Simulation summary

We ran PBEsol on HSE06 geometries on the Si self-interstitial in diamond cubic silicon (No. 227) (charge -1, spin 1/2, about C2v symmetry, nucleus: Si with 4 Si at 2.29 to 2.46 Å, part of the defect and with the most spin, mean of 2 alike) (remark: probably depends on the cell's size; sensitive to the k-mesh) and found that its Voronoi atomic spin population ρ is 0.097 electrons.